{"formula": "triclinic C₁₅H₂₀O₃", "sg": "P-1", "xc": "r²SCAN+rVV10", "nearest neighbours (H–O) [Å]": 0.97, "nearest neighbours (C–H) [Å]": 1.08, "nearest neighbours (C–O) [Å]": 1.22, "nearest neighbours (C–C) [Å]": 1.39}
{"formula": "monoclinic TiNp₂Tl₂S₆", "sg": "C2/m", "xc": "r²SCAN+rVV10", "nearest neighbours (Ti–S) [Å]": 2.49, "nearest neighbours (Np–S) [Å]": 2.76, "nearest neighbours (Tl–S) [Å]": 3.13}
{"formula": "La2Ru", "sg": "P42/mnm", "xc": "r²SCAN", "nearest neighbours (La–Ru) [Å]": 2.85}
{"formula": "monoclinic C₉H₁₆N₂O₇S", "sg": "P2₁", "xc": "r²SCAN+rVV10", "nearest neighbours (O–S) [Å]": 1.46}
{"formula": "orthorhombic PdRh₅Fe₆", "sg": "Immm", "xc": "r²SCAN", "nearest neighbours (Fe–Rh) [Å]": 2.58, "nearest neighbours (Fe–Pd) [Å]": 2.61}
{"formula": "tetragonal RbCmSe₄", "sg": "P4/nbm", "xc": "r²SCAN+rVV10", "nearest neighbours (Se–Se) [Å]": 2.40, "nearest neighbours (Cm–Se) [Å]": 3.02, "nearest neighbours (Rb–Se) [Å]": 3.52}
{"formula": "monoclinic CuMg₂Sr₂", "sg": "C2/c", "xc": "r²SCAN", "nearest neighbours (Mg–Cu) [Å]": 2.71, "nearest neighbours (Sr–Cu) [Å]": 3.30}
{"formula": "hexagonal Pt₂YbB", "sg": "P6₂22", "xc": "r²SCAN", "nearest neighbours (Pt–B) [Å]": 2.09, "nearest neighbours (Yb–B) [Å]": 2.98}